Computed values

1. gaseous Co(O2CH)2, name: bis(formato)cobalt: B2GP-PLYP-D3(BJ)//ωB97X-D3(BJ) (remark: not checked against measurements; spin-contaminated) adiabatic ionization energy 9.67 eV, adiabatic electron affinity (the anion is rearranged) 1.40 eV, anion vertical detachment energy (the anion is rearranged) 2.58 eV
2. gaseous SiFClBr, name: bromochlorofluorosilyl radical: B2GP-PLYP-D3(BJ)//ωB97X-D3(BJ) adiabatic ionization energy 8.00 eV
3. gaseous CoCl2(SMe2), name: dichloro(dimethyl sulfide)cobalt: PBE0-D3(BJ)//ωB97X-D3(BJ) (remark: not checked against measurements; a ground state's spin is unsure) adiabatic ionization energy 8.75 eV
4. gaseous SiH3F, name: fluorosilane: r2SCAN-D4//ωB97X-D3(BJ) (remark: not checked against measurements) adiabatic ionization energy (the cation is in loosely held pieces) 10.95 eV